Computed values

| compound | space group | theory | mean electron effective mass [electron masses] |
|---|---|---|---|
| Ge₂VI₆ | C2/m, no. 12 | r2SCAN+U+rVV10 | 0.62 |
| EuCuSF | P4/nmm, no. 129 | r2SCAN | 0.33 |
| Cs2TlSb | P21/m | r2SCAN+rVV10 | 0.92 |
| C₁₂H₁₁NO₂S₂ | P1̄, no. 2 | r2SCAN+rVV10 | 3.60 |
| Mn(BH4)2 | I41/acd | r2SCAN | 2.70 |
| nickel(II) diselenite (NiSe₂O₅) | C2/c, no. 15 | r2SCAN+U | 6.10 |
| KPb₂LaCl₈ | Pmmm, no. 47 | r2SCAN+rVV10 | 0.52 |
| C₃H₈NNaO₆S | P2₁/c, no. 14 | r2SCAN+rVV10 | 17.00 |
| NaHgAuSe₂ | Pccm, no. 49 | r2SCAN+rVV10 | 0.36 |
| Sc(OH)I₂·5H₂O | P1̄, no. 2 | r2SCAN+rVV10 | 12.00 |
| NaBaTiNbO₆ | F4̄3m, no. 216 | r2SCAN | 0.58 |
| Cs₂KPb₂Cl₇ | I4/mmm, no. 139 | r2SCAN+rVV10 | 0.44 |
| Ba₄BiAsCl₂ | P2/m, no. 10 | r2SCAN+rVV10 | 0.47 |
| Na₂MnSe₂S | C2/m, no. 12 | r2SCAN | 2.00 |
| Na4Ni5(PO4)2(P2O7)2 | P21/c | r2SCAN+U | 20.00 |
| RbPdH2F8 | P-1 | r2SCAN | 7.90 |